Computed values

| Crystal | Symmetry | System | Functional | Remark | Result |
|---|---|---|---|---|---|
| Sr2ZnPdO5 | Cmc2_1 | La_Sr center, Wyckoff position 4a (0, 0.13, 0.37) | HSE | further charges may be stable | transition level above valence band (+1/0) 1.31 eV; transition level below conduction band (+1/0) 0.61 eV |
| Co2AlSi2 | P-3m1 | (10-10) surface, ending in half a plane of Al over CoSi | r²SCAN | - | work function 4.22 eV |
| m-HfO2 | - | W_Hf center | PBE0 | some electrons of W_Hf(-3) may be the host's own | transition level above valence band (-1/-3) 5.93 eV |
| 2H-WS2 | P63/mmc | Ga on W's site | r²SCAN+rVV10 with HSE06 band edges | further charges may be stable | transition level above valence band (0/-1) 0.50 eV; transition level below conduction band (0/-1) 1.08 eV |
| CdSO4·H2O | P2_1/c | Ag_Cd center | r²SCAN with HSE06 band edges | - | transition level above valence band (+1/0) 0.87 eV; transition level below conduction band (+1/0) 4.76 eV; transition level above valence band (0/-1) 2.35 eV; transition level below conduction band (0/-1) 3.27 eV |
| In2AlAs3 | I-4m2 | As on In's site | r²SCAN+rVV10 with HSE06 band edges | - | zero phonon line (electron capture at charge +1) 0.60 eV; relaxation energy (electron capture at charge +1) 0.19 eV; mean phonon energy (electron capture at charge +1) 25 meV; lower bound on the Huang Rhys factor (electron capture at charge +1) 7.6; classical barrier to nonradiative capture (electron capture at charge +1) 0.21 eV; emission peak if radiative (electron capture at charge +1) 0.41 eV |
| MoSeS | P-6m2 | F_Se center, growth conditions giving the lowest defect formation energy | r²SCAN+rVV10 with HSE06 band edges | further charges may be stable | formation energy with Fermi level at valence band top (charge +1) 0.41 eV; formation energy with Fermi level at valence band top (charge -1) 2.87 eV |
| Ba2V3O9 | P2_1 | - | r²SCAN+U | - | energy above hull 0.0 meV/atom; density 4.54 g/cm³ |
| NaBr·2H2O | P2_1/c | (0 0 1) surface plane, outermost layer H, subsurface H, O, H (out of BrHO), H, BrO (out of BrHO) and Na | r²SCAN+rVV10 | - | filled surface states above valence top 0.88 eV; tensile surface stress averaged over directions 0.3 N/m |
| BaBi2O4 | C2/m | F_O center, Wyckoff site 4i, x = 0.34, y = 0, z = 0.58 | r²SCAN+rVV10 with HSE06 band edges | - | zero phonon line (hole capture at charge -1) 3.09 eV; relaxation energy (hole capture at charge -1) 0.63 eV; mean phonon energy (hole capture at charge -1) 42 meV; lower bound on the Huang Rhys factor (hole capture at charge -1) 14.9; classical barrier to nonradiative capture (hole capture at charge -1) 2.42 eV; emission peak if radiative (hole capture at charge -1) 2.46 eV |
| HfSiO4 | I41/amd | F on O's site next to Y on Hf's site | r²SCAN | the host may rearrange around F_O–Y_Hf(-2) | transition level above valence band (0/-2) 5.01 eV |
| WMoSe4 | P-6m2 | Nb_W center, growth conditions giving the lowest defect formation energy | r²SCAN+rVV10 with HSE06 band edges | - | formation energy with Fermi level in mid gap -0.23 eV |